First-principles data

| Formula | Case | Functional | Remark | Common logarithm of the net per-site reaction rate in s⁻¹ at 150 °C, competition from other reactions ignored | Common logarithm of the net per-site reaction rate in s⁻¹ at 250 °C, competition from other reactions ignored | Common logarithm of the net per-site reaction rate in s⁻¹ at 350 °C, competition from other reactions ignored |
|---|---|---|---|---|---|---|
| a-SiO$_2$ (4.1 OH/nm²) | reaction O-H* + MoCp2H2 → O-MoH(C5H5)2* + H2 (MoCp2H2 = bis(cyclopentadienyl)dihydridomolybdenum) at a full inhibitor layer of bis(dimethylamino)dimethylsilane (bound by SiMe2(NMe2)2 + H* → SiC4H12N* + C2H7N; 2.1 per nm²), at a gas pressure of 10 Pa, in a 1.45 nm² simulation cell | transition-state theory on optB88-vdW//r2SCAN+rVV10 | not checked against measurements; a spectator ligand has slipped on or left its metal; an unconfirmed saddle; one patch of a glass that a learned potential made; the separated products may be too high; the slab has a lower form; with estimated vibrations | -23.2 | -18.8 | -15.9 |
| non-crystalline Si$_3$N$_4$ with 4.3 surface NH$_2$ and 4.3 surface NH per square nanometer | reaction [C2H3O2]* + Mo(CO)6 → [C2H3O2]Mo(CO)5* + CO at a full inhibitor layer of acetic acid (bound by AcOH + NH2* → C2H3O2* + NH3; 4.3 per nm²), less one molecule per cell,, at a gas pressure of 10 Pa, in a 1.16 nm² simulation cell | transition-state theory on ωB97M-V//r2SCAN+rVV10 | not checked against measurements; its edge-sharing tetrahedra may be unusually reactive; one patch of a glass that a learned potential made; the slab has a lower form; with estimated vibrations | -7.1 | -5.7 | -4.7 |